Within r2SCAN meta-GGA, the (012) surface of Sr2Fe2O5 (Fmmm) is found to have a γ_surf of 0.99 J/m2.
The (112) surface of Ni7Ge4 (Imm2) (no spin) was studied in r2SCAN meta-GGA, where its γ_surf equals 1.41 J/m2.
A (105)-oriented surface of Al4Fe5Si (P4/mmm) was studied in r2SCAN meta-GGA, where its γ_surf equals 1.61 J/m2.
A (100)-oriented surface of orthorhombic dicobalt silicide was studied in r2SCAN meta-GGA, where its γ_surf equals 2.34 J/m2.
A (31-2)-oriented surface of Cu5Pd2 (C2/c) was studied in r2SCAN meta-GGA, where its γ_surf equals 1.60 J/m2.
Within r2SCAN meta-GGA, the (40-1) surface of Tl2PbZrS4 (C2/c) is found to have a γ_surf of 0.27 J/m2.
Within r2SCAN meta-GGA, the (122) surface of V9Fe3Ga4 (Pm) is found to have a γ_surf of 2.18 J/m2.
The (111) surface of TaZn2Ga (P4/mmm) was studied in r2SCAN meta-GGA, where its γ_surf equals 1.65 J/m2.
Within r2SCAN meta-GGA, a (-211)-oriented surface of Mo2Nb3Ti4 (P-1) is found to have a γ_surf of 2.20 J/m2.
Within r2SCAN meta-GGA, the (11-20) surface of Au2Cd3 (P-3m1) is found to have a γ_surf of 0.75 J/m2.
Within r2SCAN meta-GGA, a (10-11)-oriented surface of Al3NiHf2 (R-3m) (no spin) is found to have a γ_surf of 1.95 J/m2.
Within r2SCAN meta-GGA, a (101)-oriented surface of platinum manganese (MnPt) (P4/mmm) is found to have a γ_surf of 1.76 J/m2.
The (0001) surface of Ta4C3 (R3m) was studied in r2SCAN meta-GGA, where its γ_surf equals 2.81 J/m2.
A (110)-oriented surface of Ga2InAg3Se6 (I-4) was studied in r²SCAN+rVV10, where its γ_surf equals 0.47 J/m2.
A (211)-oriented surface of Cu3Zr3O (Fd-3m) was studied in r²SCAN+rVV10, where its γ_surf equals 2.03 J/m2.
Within r2SCAN meta-GGA, the (21-30) surface of CaAcIn (P63/mmc) is found to have a γ_surf of 0.85 J/m2.